Task: estimate the DFT (r2SCAN) result for ilmenite-type SnCaO3 (evaluated at temperature T = 600 K).
Answer: lattice thermal conductivity 5.9 W/(m K), isotopically pure lattice thermal conductivity 5.9 W/(m K), lattice thermal conductivity in 100 nm grains 4.1 W/(m K), lattice thermal diffusivity 2.0 mm²/s, isochoric heat capacity 2.89 MJ/(m³ K) and heat capacity weighted anharmonic linewidth percent of frequency 3.3

Q: What does DFT (r2SCAN) give for Hf7Sr2O16 (space group R-3, No. 148) (evaluated at temperature T = 300 K)?
A: The lattice thermal conductivity is 5.9 W/(m K), the isotopically pure lattice thermal conductivity is 5.9 W/(m K), the lattice thermal conductivity in 100 nm grains is 3.8 W/(m K), the lattice thermal diffusivity is 2.3 mm²/s, the isochoric heat capacity is 2.57 MJ/(m³ K) and the heat capacity weighted anharmonic linewidth percent of frequency is 2.4.

Q: What does r2SCAN+U give for MoCa2O4 (space group Pbca, No. 61) (evaluated at temperature T = 600 K)?
A: The lattice thermal conductivity is 3.2 W/(m K), the isotopically pure lattice thermal conductivity is 3.2 W/(m K), the lattice thermal conductivity in 100 nm grains is 2.7 W/(m K), the lattice thermal diffusivity is 1.1 mm²/s, the isochoric heat capacity is 2.95 MJ/(m³ K) and the heat capacity weighted anharmonic linewidth percent of frequency is 4.6.

Q: What does r2SCAN+U give for AlWO4 (space group Cmmm) (at 600 K)?
A: The lattice thermal conductivity is 9.5 W/(m K), the isotopically pure lattice thermal conductivity is 9.5 W/(m K), the lattice thermal conductivity in 100 nm grains is 7.6 W/(m K), the lattice thermal diffusivity is 2.6 mm²/s, the isochoric heat capacity is 3.71 MJ/(m³ K) and the heat capacity weighted anharmonic linewidth percent of frequency is 5.4.